Crystal	System	Theory	Remark	Result
OH-terminated α-cristobalite SiO2(101) bearing 4.9 single Si–OH groups per square nanometer	surface O atom (bonded to H and Si, and to Al of the adsorbate; 0.1 Å above the adsorbate-free surface's top heavy atom) beside intact adsorbed AlMe3, coverage 0.61 per nm²	PBEsol ΔSCF on r2SCAN+rVV10 geometries	its lab check passed, but had no case like this	oxygen 1s ionisation energy referred to the adsorbate-free surface's vacuum level after calibration against a single measured line 539.39 eV; O 1s binding energy shift relative to the substrate peak 1.45 eV
fluorinated (001) surface of monoclinic HfO2 with a bridging F coverage of 7.6 nm⁻²	-	HSE06 ΔSCF on r2SCAN+rVV10 geometries	its lab check passed, but had no case like this; one of several forms of this termination; the surface is metastable, as it has a lower form	oxygen 1s ionisation energy (interior line, approx. 5 Å below the surface, relative to vacuum, calibrated against a single measured line) 536.48 eV